DFT results

[MACE-MPA-0 (machine-learned potential)] Cu₃AsSeS₃ (space group Ama2, #40): heat of formation = -0.2 eV atom⁻¹
[SG4] Hg₂Ge₂PAs₃ (space group C2, #5): heat of formation = 0.1 eV atom⁻¹
[r2SCAN+D3(BJ)] C₆H₅BrN₂ (space group P1̄, #2): heat of formation = -0.1 eV atom⁻¹
[r2SCAN] Ru₄AgCo₂ (space group Imm2, #44) (remark: doubtful: it includes the strain energy of another functional's geometry): heat of formation = 0.3 eV atom⁻¹
[SevenNet-0 (machine-learned potential)] In₃Se₂ (space group R3̄m, #166): heat of formation = -0.4 eV atom⁻¹
[r2SCAN] NiCoFe₁₄ (space group I4/mmm, #139) (remark: doubtful: it includes the strain energy of another functional's geometry): heat of formation = 0.0 eV atom⁻¹
[rSCAN] Cs2GeClBr3 (space group Immm): heat of formation = -1.6 eV atom⁻¹
[MS2] InCs₃F₆ (space group Fm3̄m, #225) (remark: doubtful: it includes the strain energy of another functional's geometry): heat of formation = -2.7 eV atom⁻¹
[r2SCAN] Ag₂YbLiP₂ (space group P3̄m1, #164): heat of formation = -0.7 eV atom⁻¹
[PET-OMat-S (machine-learned potential)] Co₅Hf₄Y (space group P4/mmm, #123): heat of formation = -0.4 eV atom⁻¹
[MACE-MPA-0 (machine-learned potential)] PtRuW₂ (space group Pmmm, #47): heat of formation = -0.1 eV atom⁻¹
[r2SCAN] Au₇PtSc (space group Imm2, #44): heat of formation = -0.3 eV atom⁻¹
[WC] AuK₅O₂Se (space group P4/mmm, #123) (remark: doubtful: it includes the strain energy of another functional's geometry): heat of formation = -1.1 eV atom⁻¹
[vdW-DF2] Au₃IrKC₆N₆ (space group P312, #149): heat of formation = 0.0 eV atom⁻¹
[PBEsol] ZnPtFeTi (space group F4̄3m, #216): heat of formation = -0.5 eV atom⁻¹
[r2SCAN] TaCu₃S₃Te (space group R3m, #160): heat of formation = -0.6 eV atom⁻¹
[LDA] Ga₂Ir₂Mg (space group P4/mbm, #127): heat of formation = -0.5 eV atom⁻¹
[revTPSS] Bi₃Ga₃Au₄ (space group P3m1, #156) (remark: doubtful: it includes the strain energy of another functional's geometry): heat of formation = 0.0 eV atom⁻¹
[PET-OMat-S (machine-learned potential)] SnNa₂Br₄ (space group Cmmm, #65): heat of formation = -1.4 eV atom⁻¹
[HSE06] Ti3Si3CN5 (space group P3m1) (remark: doubtful: it includes the strain energy of another functional's geometry): heat of formation = -0.9 eV atom⁻¹
[HSE06] Cu8AgAu (space group P2/m) (remark: doubtful: it includes the strain energy of another functional's geometry): heat of formation = 0.1 eV atom⁻¹
[PBEsol] GeSc₂HfO₆ (space group P6̄m2, #187): heat of formation = -2.8 eV atom⁻¹
[LDA] Zn₂CdSe₂Te (space group P3m1, #156) (remark: doubtful: it includes the strain energy of another functional's geometry): heat of formation = -0.5 eV atom⁻¹
[rSCAN] Ag2TiSSe2 (space group Cmc21) (remark: doubtful: it includes the strain energy of another functional's geometry): heat of formation = -0.7 eV atom⁻¹